DFT-PBEsol gives BaZrO3 (perovskite, 8 f.u. cell, 1 Ge in place of Zr) (C2/m, cell relaxed at zero pressure) (remark: not checked against measurements; its symmetry isn't settled) a lowest Γ-point optical phonon frequency (40-atom cell, no LO-TO splitting) of 8 cm⁻¹ and a maximum optical phonon frequency at Γ (40-atom cell, LO–TO splitting neglected) of 807 cm⁻¹.
DFT-PBEsol gives (Mg, W) co-doped anatase TiO2 (1 Mg_Ti + 1 W_Ti in 16 f.u.) (most stable arrangement identified, unstressed, Pmm2 (No. 25)) (remark: not checked against measurements) a lowest Γ-point optical phonon frequency (48-atom cell, no LO-TO splitting) of 58 cm⁻¹ and a maximum optical phonon frequency at Γ (48-atom cell, LO–TO splitting neglected) of 871 cm⁻¹.
DFT-PBEsol gives perovskite BaTiO3 with 2 Sr for Ba and 2 Hf for Ti in 8 formula units (one quasi-random cell, stress-free, space group Cm) (remark: not checked against measurements) a lowest Γ-point optical phonon frequency (40-atom cell, no LO-TO splitting) of 60 cm⁻¹ and a maximum optical phonon frequency at Γ (40-atom cell, LO–TO splitting neglected) of 847 cm⁻¹.